First-principles data

1. EuNiF5 (space group C2/c): r2SCAN+U incompressibility 80 GPa
2. TiTaB4 (space group P6/mmm): r2SCAN imaginary part of the interband dielectric function at 3 eV 13, imaginary part of the interband dielectric function at 5 eV 8.5
3. LaYCu2O2Te2 (space group P4mm): r2SCAN with spin–orbit coupling spin splitting of the valence band 0.00 meV, conduction-band spin splitting 15 meV, spin-splitting parameter α of the conduction band 0.10 eV Å
4. KSb₂Cl₇ (space group No. 2), Mössbauer hyperfine parameters of 121Sb: r2SCAN+rVV10 site-averaged isomer shift δIS (rel. to InSb) -7.95 mm/s
5. Ti₆Mn₂Sr₇BaO₂₄ (space group No. 38): r2SCAN+U elastic modulus c11 327 GPa, elastic modulus c12 105 GPa, elastic modulus c13 105 GPa, elastic modulus c22 349 GPa, elastic modulus c23 95.3 GPa, elastic modulus c33 342 GPa
6. CuPt₃Ca₂Ge₄ (space group No. 115): r2SCAN reflectance at 450 nm 47 %, reflectance at 550 nm 61 %, reflectance at 633 nm 67 %, reflectance at 650 nm 67 %
7. Ga₄Pt₃IrCa₂ (space group No. 115): r2SCAN density of states at the Fermi level with spin-orbit coupling 0.35 per eV per atom
8. Ga₄Co₅La₂ (space group No. 69): r2SCAN La 5d PDOS per atom integrated over occupied states 2.2, occupied La 5d band centre relative to EF -2.44 eV, La 4f PDOS per atom integrated over occupied states 0.2, occupied La 4f band centre relative to EF -1.47 eV, Co 3d PDOS per atom integrated over occupied states 7.8, occupied Co 3d band centre relative to EF -2.00 eV
9. Rb₂As₂P (space group No. 69): r2SCAN+rVV10 shifted to the HSE06 gap n (E ∥ a, λ = 589 nm) 2.59, real part of the refractive index for E ∥ b at 589 nm 2.02, refractive index for 589 nm light polarised parallel to the c-axis 2.61
10. Ga₃InPt₄Ca₂ (space group No. 115): r2SCAN Pt 5d PDOS per atom integrated over occupied states 9.1, occupied Pt 5d band centre relative to EF -3.60 eV, In 5s PDOS per atom integrated over occupied states 1.1, occupied In 5s band centre relative to EF -6.19 eV, In 5p PDOS per atom integrated over occupied states 2.2, occupied In 5p band centre relative to EF -3.88 eV
11. TeSO₅ (space group No. 2): r2SCAN+rVV10 Te 5s PDOS per atom integrated over occupied states 1.5, barycentre of the filled part of the Te 5s band referenced to the valence band edge Ev -8.29 eV, Te 5p PDOS per atom integrated over occupied states 1.8, barycentre of the filled part of the Te 5p band referenced to the valence band edge Ev -5.22 eV, S 3p PDOS per atom integrated over occupied states 1.2, barycentre of the filled part of the S 3p band referenced to the valence band edge Ev -6.04 eV
12. IrNi₂Nb (space group No. 59): r2SCAN density of states at the Fermi level 0.40 per eV per atom
13. NpKO₄ (space group No. 14): r2SCAN shifted to the HSE06 gap with spin–orbit coupling direct-transition absorption onset at α = 1 × 10⁴ cm⁻¹ 2.99 eV, calculated absorption edge offset above Eg 0.12 eV, direct-transition absorption onset at α = 10 × 10⁴ cm⁻¹ 3.68 eV, direct-transition absorption coefficient α(589 nm) 0.00 per μm, ideal solar cell efficiency for a 0.5 μm thick absorber with direct absorption only 4.8 %
14. Bi₂RhMg₈ (space group No. 12): r2SCAN Rh 4d PDOS per atom integrated over occupied states 9.0, occupied Rh 4d band centre relative to EF -2.51 eV, Bi 6s PDOS per atom integrated over occupied states 1.9, occupied Bi 6s band centre relative to EF -11.68 eV, Bi 6p PDOS per atom integrated over occupied states 4.8, occupied Bi 6p band centre relative to EF -3.22 eV
15. Ba2CuO4 (space group I4/mmm): r2SCAN Re(ε) at 633 nm 1.2, Im(ε) at 633 nm 6.4
16. AuGdSrTe₂Se (space group No. 63): r2SCAN+rVV10 principal EFG component Vzz at the Sr site -1.55 ×10²¹ V/m², ηQ(Sr) 0.18, modulus of the strontium nuclear quadrupole coupling e²Qq/h 11.4 MHz, highest nuclear quadrupole resonance frequency of strontium 1.90 MHz, principal EFG component Vzz at the Gd site -4.26 ×10²¹ V/m², ηQ(Gd) 0.45